{"formula": "Al5N3PSb", "sg": "R3m, No. 160", "xc": "HSE", "calculated band gap [eV]": 0.00}
{"formula": "Mo3Ta4", "sg": "I4mm, No. 107", "xc": "PET-OMAD-S (machine-learned potential)", "formation energy [eV per atom]": -0.12}